[PBEsol+DMFT] hexagonal Nb2PbC in P63/mmc, #194, at the lattice parameters of Nb2GaC: largest lasting moment of a d shell in the paramagnet = 0.081 μB, largest instantaneous moment of a d shell = 1.696 μB, mass enhancement of the quasiparticles = 1.067
[PBEsol] monoclinic InMoO4F in C2/m, #12, pressurized to 3 GPa: lowest optical phonon at the zone centre (negative if imaginary) = 16.29 cm⁻¹, mean electronic relative permittivity = 3.444, long-wavelength refractive index (mean over directions) = 1.856
[PBEsol] trigonal BaSr2O3 in P-3m1, #164 (remark: without LO-TO splitting): highest zone-center phonon frequency = 424 cm⁻¹
[PET-OMat-S (machine-learned potential)] orthorhombic ZrNbTi2N4 in Pmm2, #25: bulk modulus = 256 GPa
[PET-OMat-S (machine-learned potential)] trigonal SrAl2Ge2O8 in P-3, #147: lowest optical phonon at the zone centre (negative if imaginary) = 85.32 cm⁻¹, mean lattice thermal conductivity at 300 K = 4.105 W/(m K), lattice thermal conductivity across the c axis at 300 K = 4.464 W/(m K), lattice thermal conductivity along the c axis at 300 K = 3.386 W/(m K), mean lattice thermal conductivity at 300 K with a single isotope of each element = 4.127 W/(m K)
[SevenNet-0 (machine-learned potential)] YZrSn in P4/nmm, on the lattice of YZrBi: lowest optical phonon at the zone centre (negative if imaginary) = 60.51 cm⁻¹
[MACE-MPA-0 (machine-learned potential)] trigonal TiTaGaC in P-3m1, #164, biaxially strained by +1.5% in the (0001) plane: volume = 14.4 Å³ per atom
[r²SCAN+D3(BJ)] Ga2SiSe in I-42d: formation energy = -0.30 eV per atom
[r2SCAN] Cs4HgP2 in R-3m: calculated band gap = 1.03 eV
[PBEsol] ZnPb3Te4 in R3m: formation energy = -0.18 eV per atom
[r2SCAN] MgZn3Se3Te in P3m1, -1% biaxial strain in the (11-20) plane (remark: without LO-TO splitting): highest zone-center phonon frequency = 311 cm⁻¹
[r2SCAN] Mg2Si3GeO10 in P-1: density = 3.800 g/cm³, mean distance to the nearest neighbour = 1.698 Å, lattice constant a = 5.182 Å, lattice constant b = 5.212 Å, lattice constant c = 6.731 Å, mean distance from the Mg site to its 7 nearest neighbours = 2.199 Å